Calculated properties

According to HSE06 ΔSCF on r2SCAN geometries, a Zn atom (neighbours O at 1.95, 1.96, 1.99 and 2.13 Å; nearest metal Ga at 2.80 Å) in amorphous 2:1:3 indium-gallium-zinc oxide (pristine, quenched model 5) (remark: not checked against measurements; a learned potential made the glass) has a ΔEB(Zn 2p) with respect to the pristine-film Zn average of 0.34 eV.
At the HSE06 ΔSCF on r2SCAN geometries level, a Zn atom (neighbours O at 1.94, 1.96 and 1.97 Å; H at 1.64 Å; nearest metal Zn at 2.89 Å; 1.64 Å from the defect) at an O vacancy holding one H (charge -1; as H on metal; the missing O was bonded to 2 In and 2 Zn; nearest metals In at 1.6 Å, In at 2.0 Å, Zn at 2.1 Å, Zn at 3.2 Å and Zn at 3.5 Å) in amorphous 5:1:3 indium-gallium-zinc oxide (remark: not checked against measurements; a learned potential made the glass; metals trap two of the electrons, and in HSE06 such forms are almost never as stable as charge +1; without the cell's charged background, about 0.2 eV higher per unit of positive charge) shows a ΔEB(Zn 2p) with respect to the pristine-film Zn average of 0.10 eV.
At the r2SCAN ΔSCF level, a Zn atom (neighbours O at 1.85, 1.93, 2.05 and 2.09 Å; nearest metal Ga at 2.68 Å) in amorphous Ga-Zn oxide (Ga:Zn = 2:1) (defect-free, quenched sample 8) (remark: not checked against measurements; a learned potential made the glass) shows a ΔEB(Zn 2p) with respect to the pristine-film Zn average of -0.18 eV.
According to LAK ΔSCF on r2SCAN geometries, a Zn atom (neighbours O at 1.93, 1.98, 2.00 and 2.40 Å; H at 1.69 Å; nearest metal Ga at 2.92 Å; 1.69 Å from the defect) at interstitial H (charge -1; as H on metal; nearest metals Zn at 1.7 Å, In at 1.8 Å, Ga at 2.8 Å, In at 3.3 Å and In at 3.4 Å) in amorphous In-Ga-Zn oxide (In:Ga:Zn = 4:1:1) (remark: not checked against measurements; a learned potential made the glass; usually not the lowest form at this charge; without the cell's charged background, about 0.2 eV higher per unit of positive charge) has a ΔEB(Zn 2p) with respect to the pristine-film Zn average of 0.34 eV.